Task: estimate the LAK on r²SCAN geometries result for a Ga atom (bonded to 4 O; 3.81 Å from the defect) at an O vacancy holding one H (charge -1; as H on metal; the missing O was bonded to 2 Ga and 1 Zn; nearest metals Ga at 1.5 Å, Ga at 1.7 Å, Zn at 2.1 Å, Zn at 3.2 Å and Zn at 3.4 Å) in a-InGaZnO (In:Ga:Zn = 1:1:2) (remark: such values missed their lab check; a learned potential made the glass; metals trap two of the electrons, and in HSE06 such forms are almost never as stable as charge +1).
Answer: ⁷¹Ga QCC (C_Q) -8.4 MHz

Q: What does HSE06 on r²SCAN geometries give for a Ga atom (bonded to 4 O; 3.13 Å from the defect) at an O vacancy (charge +2; the missing O was bonded to 2 In and 1 Ga; nearest metals In at 1.6 Å, Ga at 2.6 Å, In at 2.6 Å, Ga at 3.1 Å and Ga at 3.6 Å) in amorphous In-Ga-O with In:Ga = 1:2 (remark: such values missed their lab check; a learned potential made the glass; includes a lasting rearrangement of the glass)?
A: The ⁷¹Ga QCC (C_Q) is 25.8 MHz.

Task: estimate the DFT (r2SCAN) result for a Ga atom (bonded to 5 O; 3.40 Å from the defect) at an O vacancy holding two H (charge 0; as two H on metals; the missing O was bonded to 3 Ga; nearest metals Ga at 1.9 Å, Ga at 2.1 Å, Ga at 2.6 Å, Ga at 3.0 Å and Ga at 3.4 Å) in amorphous Ga-Zn oxide (Ga:Zn = 5:1) (remark: such values missed their lab check; a learned potential made the glass).
Answer: ⁷¹Ga QCC (C_Q) -11.2 MHz and EFG tensor asymmetry 0.30

Task: estimate the LAK on r²SCAN geometries result for a Ga atom (bonded to 5 O; 3.30 Å from the defect) at an O vacancy (charge +2; the missing O was bonded to 1 In and 2 Ga; nearest metals Ga at 2.6 Å, In at 2.6 Å, Ga at 2.8 Å, Ga at 3.0 Å and Ga at 3.2 Å) in a-InGaZnO (In:Ga:Zn = 1:4:1) (remark: such values missed their lab check; a learned potential made the glass).
Answer: ⁷¹Ga QCC (C_Q) 3.5 MHz

Q: What does DFT (r2SCAN) give for a Ga atom (bonded to 4 O; 3.40 Å from the defect) at an O vacancy with one H 4.6 Å away (charge +1; as H on metal; the missing O was bonded to 1 In and 3 Zn; the metals nearest to the vacant site are Zn at 1.9 Å, Zn at 2.3 Å, In at 2.6 Å, Zn at 2.9 Å and Ga at 3.2 Å) in amorphous InGaZnO4 (cooled at 270 K/ps) (remark: such values missed their lab check; a learned potential made the glass; includes a lasting rearrangement of the glass)?
A: The ⁷¹Ga QCC (C_Q) is 32.1 MHz and the EFG tensor asymmetry is 0.26.

Q: What does HSE06 on r²SCAN geometries give for a Ga atom (bonded to 4 O; 3.13 Å from the defect) at an O vacancy holding two H (charge 0; as two H on metals; the missing O was bonded to 2 Ga and 1 Zn; nearest metals Ga at 1.7 Å, Zn at 2.6 Å, Ga at 2.6 Å, Ga at 3.1 Å and Ga at 3.1 Å) in amorphous In-Ga-Zn oxide (In:Ga:Zn = 1:2:1) (remark: such values missed their lab check; a learned potential made the glass; includes a lasting rearrangement of the glass)?
A: The ⁷¹Ga QCC (C_Q) is 8.3 MHz.

Q: What does r²SCAN with semicore states give for a Ga atom (bonded to 5 O at 1.89 to 2.02 Å) in a-InGaZnO (In:Ga:Zn = 2:1:1) (quenched sample no. 8, free of defects) (remark: such values missed their lab check; a learned potential made the glass)?
A: The ⁷¹Ga QCC (C_Q) is 17.9 MHz.

Q: What does LAK on r²SCAN geometries give for a Ga atom (bonded to 5 O; 3.60 Å from the defect) at an O vacancy holding two H (charge +2; as one H on metal and a hydroxyl; the missing O was bonded to 2 In and 2 Ga; nearest metals Ga at 1.8 Å, Ga at 1.9 Å, In at 2.7 Å, In at 3.2 Å and Ga at 3.5 Å) in amorphous In-Ga oxide (In:Ga = 2:1) (remark: such values missed their lab check; a learned potential made the glass; includes a lasting rearrangement of the glass)?
A: The ⁷¹Ga QCC (C_Q) is -19.7 MHz.

Q: What does HSE06 on r²SCAN geometries give for a Ga atom (bonded to 4 O; 3.96 Å from the defect) at interstitial H (charge +1; as a hydroxyl; nearest metals Zn at 2.4 Å, In at 2.5 Å, Zn at 2.6 Å, Ga at 2.8 Å and Zn at 3.5 Å) in a-InGaZnO (In:Ga:Zn = 1:3:2) (remark: such values missed their lab check; a learned potential made the glass)?
A: The ⁷¹Ga QCC (C_Q) is 16.5 MHz.

Q: What does HSE06 on r²SCAN geometries give for a Ga atom (bonded to 4 O; 3.59 Å from the defect) at an O vacancy holding one H (charge +1; as H on metal; the missing O was bonded to 2 Ga and 1 Zn; nearest metals Zn at 1.7 Å, Ga at 1.8 Å, Ga at 3.1 Å, Ga at 3.3 Å and Ga at 3.3 Å) in amorphous Ga-Zn-O with Ga:Zn = 2:1 (remark: such values missed their lab check; a learned potential made the glass)?
A: The ⁷¹Ga QCC (C_Q) is -14.5 MHz.

Task: estimate the DFT (r2SCAN) result for a Ga atom (bonded to 5 O; to 4 O without the defect; 3.44 Å from the defect) at interstitial H (charge -1; as a hydroxyl; nearest metals Zn at 2.4 Å, Zn at 2.5 Å, Zn at 2.6 Å, Zn at 2.6 Å and Ga at 3.2 Å) in amorphous Ga-Zn-O with Ga:Zn = 1:2 (remark: such values missed their lab check; a learned potential made the glass; metals trap two of the electrons, and in HSE06 such forms are almost never as stable as charge +1; includes a lasting rearrangement of the glass).
Answer: ⁷¹Ga QCC (C_Q) 16.5 MHz and EFG tensor asymmetry 0.34

Q: What does HSE06 on r²SCAN geometries give for a Ga atom (with a share of the trapped electrons; neighbours O at 1.87, 1.88 and 1.98 Å; nearest metal In at 2.64 Å; 1.83 Å from the defect) at an O vacancy (charge 0; the missing O was bonded to 2 In, 1 Ga and 1 Zn; nearest metals In at 1.7 Å, Ga at 1.8 Å, In at 2.7 Å, Zn at 2.7 Å and Ga at 3.6 Å) in amorphous In-Ga-Zn oxide (In:Ga:Zn = 3:1:2) (remark: such values missed their lab check; a learned potential made the glass)?
A: The ⁷¹Ga QCC (C_Q) is -21.6 MHz and the EFG tensor asymmetry is 0.49.

Task: estimate the LAK on r²SCAN geometries result for a Ga atom (bonded to 4 O; 3.81 Å from the defect) at an O vacancy (charge +2; the missing O was bonded to 1 Ga and 3 Zn; nearest metals Zn at 2.0 Å, Zn at 2.0 Å, Ga at 2.2 Å, Zn at 2.8 Å and Ga at 3.0 Å) in a-InGaZnO (In:Ga:Zn = 1:3:6) (remark: such values missed their lab check; a learned potential made the glass; includes a lasting rearrangement of the glass).
Answer: ⁷¹Ga QCC (C_Q) 19.3 MHz

Task: estimate the HSE06 on r²SCAN geometries result for a Ga atom (bonded to 4 O; 2.55 Å from the defect) at an O vacancy (charge +2; the missing O was bonded to 2 Ga and 1 Zn; nearest metals Ga at 1.8 Å, Zn at 2.5 Å, Ga at 2.6 Å, Ga at 2.7 Å and Ga at 3.4 Å) in amorphous Ga-Zn-O with Ga:Zn = 1:1 (remark: such values missed their lab check; a learned potential made the glass; includes a lasting rearrangement of the glass).
Answer: ⁷¹Ga QCC (C_Q) 21.5 MHz

Q: What does LAK on r²SCAN geometries give for a Ga atom (bonded to 5 O at 1.90 to 2.00 Å) in a-InGaZnO (In:Ga:Zn = 2:3:1) (quenched sample no. 4, free of defects) (remark: such values missed their lab check; a learned potential made the glass)?
A: The ⁷¹Ga QCC (C_Q) is -15.9 MHz.

Task: estimate the LAK on r²SCAN geometries result for a Ga atom (bonded to 5 O; 3.22 Å from the defect) at interstitial H (charge -1; as a hydroxyl; nearest metals Ga at 2.5 Å, Ga at 2.5 Å, Ga at 2.7 Å, Ga at 3.2 Å and Ga at 3.2 Å) in amorphous Ga2O3 (remark: such values missed their lab check; a learned potential made the glass; metals trap two of the electrons).
Answer: ⁷¹Ga QCC (C_Q) -18.9 MHz

Task: estimate the r²SCAN with semicore states result for a Ga atom (bonded to 4 O at 1.84 to 1.86 Å) in a-InGaZnO (In:Ga:Zn = 3:2:1) (quenched sample no. 4, free of defects) (remark: such values missed their lab check; a learned potential made the glass).
Answer: ⁷¹Ga QCC (C_Q) -11.5 MHz

Task: estimate the HSE06 on r²SCAN geometries result for a Ga atom (bonded to 5 O; 3.92 Å from the defect) at interstitial H (charge -1; as H on metal; nearest metals In at 1.8 Å, In at 2.0 Å, Ga at 3.2 Å, Zn at 3.3 Å and Ga at 3.5 Å) in a-InGaZnO (In:Ga:Zn = 3:1:1) (remark: such values missed their lab check; a learned potential made the glass; usually not the lowest form at this charge).
Answer: ⁷¹Ga QCC (C_Q) -21.6 MHz

Q: What does LAK on r²SCAN geometries give for a Ga atom (bonded to 4 O; 2.44 Å from the defect) at an O vacancy with one H 2.2 Å away (charge -1; as H on metal; the missing O was bonded to 2 In and 2 Ga; the metals nearest to the vacant site are In at 1.5 Å, Zn at 1.7 Å, In at 2.3 Å, Ga at 2.8 Å and Ga at 3.7 Å) in a-InGaZnO (In:Ga:Zn = 4:2:3) (remark: such values missed their lab check; a learned potential made the glass; metals trap two of the electrons, and in HSE06 such forms are almost never as stable as charge +1)?
A: The ⁷¹Ga QCC (C_Q) is 19.6 MHz.

Task: estimate the LAK on r²SCAN geometries result for a Ga atom (bonded to 4 O at 1.83 to 1.89 Å) in amorphous Ga-Zn-O with Ga:Zn = 1:5 (quenched sample no. 7, free of defects) (remark: such values missed their lab check; a learned potential made the glass).
Answer: ⁷¹Ga QCC (C_Q) -12.6 MHz

Q: What does LAK on r²SCAN geometries give for a Ga atom (bonded to 4 O; 3.49 Å from the defect) at an O vacancy (charge 0; the missing O was bonded to 3 Ga; nearest metals Ga at 1.4 Å, Ga at 1.8 Å, Ga at 2.2 Å, Ga at 3.4 Å and Ga at 3.4 Å) in amorphous In-Ga-O with In:Ga = 1:5 (remark: such values missed their lab check; a learned potential made the glass)?
A: The ⁷¹Ga QCC (C_Q) is 19.8 MHz.

Task: estimate the HSE06 on r²SCAN geometries result for a Ga atom (bonded to 4 O; 2.94 Å from the defect) at interstitial H (charge -1; as H on metal; nearest metals Zn at 1.6 Å, In at 2.4 Å, Ga at 2.9 Å, In at 3.0 Å and In at 3.0 Å) in a-InGaZnO (In:Ga:Zn = 4:1:1) (remark: such values missed their lab check; a learned potential made the glass; usually not the lowest form at this charge).
Answer: ⁷¹Ga QCC (C_Q) 33.5 MHz

Task: estimate the HSE06 on r²SCAN geometries result for a Ga atom (bonded to 4 O; 3.55 Å from the defect) at an O vacancy holding one H (charge +1; as H on metal; the missing O was bonded to 1 In and 2 Ga; nearest metals Ga at 1.9 Å, Ga at 1.9 Å, In at 2.4 Å, In at 3.4 Å and Ga at 3.5 Å) in amorphous In-Ga-O with In:Ga = 1:1 (remark: such values missed their lab check; a learned potential made the glass).
Answer: ⁷¹Ga QCC (C_Q) -26.5 MHz